Computed values

Task: estimate the DFT (PBEsol) result for P substituting for Se (site 3 of 3) in Zn2SSe in P3m1 (16.7% P) (remark: doubtful).
Answer: computed largest gap near E_F 0.323 eV